DFT results

| Compound | Case | Method | Remark | Thermodynamic transition level ε(+2/0) relative to the valence band maximum of amorphous ZrO2 [eV] |
|---|---|---|---|---|
| oxygen vacancy near the a-ZrO2/a-Al2O3 interface | 0.1 Å deep in a-Al2O3, measured from interface 1 | DFT (r2SCAN) | one site in one model; the glass itself may hold the carrier; includes a wider rearrangement of the stack; a lower structure may be missing; the same calculation in HSE06 missed its lab check | 3.32 |